r²SCAN shifted to the HSE06 gap gives Eu2GeB2O8 [Pbcn] an index of refraction along a at a wavelength of 589 nm of 2.02, a nb(589 nm) of 1.93 and a refractive index for 589 nm light polarised parallel to the c-axis of 1.89.
r²SCAN+rVV10 predicts that HgBiAs [R3m] has a C_abs/V of a small sphere in water (400–700 nm) of 8.2 μm²/μm³ and a C_abs/V of a small sphere in water (700–1350 nm) of 2.3 μm²/μm³.
r2SCAN predicts that Cu4Au3Zn4 [No. 71] has a Re(ε) at 633 nm of -12 and an imaginary relative permittivity (2nk) at 633 nm of 14.
r2SCAN gives Ba2MgPd4As3 [No. 115] a formation energy per atom of -0.82 eV atom⁻¹.